Simulation summary

formula  symmetry  case  method  remark  result
YBO2Se  Cmc21  (100) surface, 11.2 Å film  DFT-r2SCAN  -  electron affinity 2.21 eV
Cu4Hf2Si4Ti  Immm  -  DFT-r2SCAN  -  formation energy -0.50 eV/atom
NiTa2O6  P42/mnm  Fe substituting for Ni, 1 in 4  DFT-r2SCAN  -  calculated widest gap near the Fermi level 1.192 eV; calculated gap between filled and empty levels 0.145 eV
(11-20) SeTeTlY surface  P-6m2  4.2 Å slab  HSEsol  -  ionization energy 5.90 eV
tungsten diarsenide  C2/m  Hf_W center, site fraction 1/12  TM  -  density of states within about 0.4 eV of the Fermi level 0.407 states/eV per atom
AsB5N3P  Imm2  Vac_As^0 center, 50-atom simulation cell  DFT-r2SCAN  -  mean outward shift of the defect site's first shell of neighbours -0.309 Å; largest shift of a host atom 0.521 Å
(010) CuRh5 surface  C2/m  7.5 Å slab  BLYP  -  density of states within about 0.2 eV of the Fermi level 1.776 states/eV per atom
(0001) Ni9Ti2Zr surface  R-3m  18.7 Å slab  DFT-PBEsol  -  surface energy 2.53 J/m2
BiSb3Te6  C2  Cl_Te center (site 3 of 6), site fraction 1/18  DFT-PBEsol  -  lattice constant a 6.919 Å; lattice constant b 23.77 Å; lattice constant c 4.127 Å; mean distance from the doped site to its 6 nearest neighbours 3.195 Å; change in volume per atom -2.170 %
tungsten digermanide  I4/mmm  Mg_W center, site fraction 1/9  DFT-PBEsol  -  density of states within about 0.4 eV of the Fermi level 0.265 states/eV per atom
Al2Ga5Sb7  P1  -  DFT-r2SCAN  -  calculated widest gap near the Fermi level 0.843 eV; calculated gap between filled and empty levels 0.843 eV
AsB4PSb2  I-42m  Vac_Sb^0 center, 32-atom supercell, referenced to the pure elements  MACE-MPA-0 (machine-learned potential)  -  formation energy 2.51 eV
AgAu2Pd4  P1  H_i^0 center, 28-atom simulation cell  HSE12s  -  density of states within about 0.4 eV of the Fermi level 0.496 states/eV per atom
zinc polonide  F-43m  Vac_Po^0 center, supercell size: 32 atoms, chemical potential limit: Zn-rich  DFT-r2SCAN  doubtful  formation energy 2.55 eV
SrAgBi  P4/nmm  (001) surface, 7.5 Å film  HSE03  -  electron affinity 2.37 eV
Ge2La2OY2  I4/mmm  Cl_O center, site fraction 1/5  HSE12  doubtful: the average over energy may be far from the value at the Fermi level itself, and can even change the other way  density of states within about 0.4 eV of the Fermi level 0.592 states/eV per atom
Co2ZnSn4  R-3m  (10-11) surface, 7.2 Å film  DFT-PBEsol  -  work function 4.39 eV
(101) PdTa5 surface  P4/mmm  12.4 Å slab  TM  -  density of states within about 0.2 eV of the Fermi level 0.910 states/eV per atom
PdRb2Se2  Immm  Pd_i^0 center, 35-atom supercell, referenced to the pure elements  r2SCAN+D3(BJ)-ATM  -  formation energy 1.48 eV
ordered AlAs0.4Sb0.6  Cm  -  DFT-r2SCAN  -  lattice constant a 13.99 Å; lattice constant b 4.228 Å; lattice constant c 10.36 Å
CoPtNiAl3  P4/mmm  Au substituting for Pt, 1 in 8  DFT-r2SCAN  doubtful: the cells may differ in a second way, such as a distortion that only some of them made, so their differences needn't come from the stated change  lattice constant c 18.82 Å; mean distance from the doped site to its 14 nearest neighbours 2.853 Å; change in volume per atom 0.853 %
Ni3Ta  P63/mmc  Vac_Ta^0 center, supercell size: 24 atoms, chemical potential limit: Ni-rich  r2SCAN+rVV10  -  formation energy 1.57 eV
Ta2Mn3Ge  R-3m  neutral Ge vacancy, 24-atom cell  DFT (LDA)  -  density of states within about 0.4 eV of the Fermi level 1.246 states/eV per atom; spin polarisation near the Fermi level 31.27 %; net spin moment of the cell 8.548 μB; largest spin moment on one atom 0.929 μB
Ti2Pt2GaSb  I-42d  (110) surface, 10.7 Å film  DFT-PBEsol  -  surface energy 1.85 J/m2